{"formula": "K₂LiGaF₆", "sg": "No. 225", "case": "under an applied pressure of 7.5 GPa", "xc": "PBEsol+D3(BJ)", "calculated Eg [eV]": 6.9}
{"formula": "MgCd₃Se₄", "sg": "No. 12", "xc": "DFT (PBEsol)", "calculated Eg [eV]": 0.0}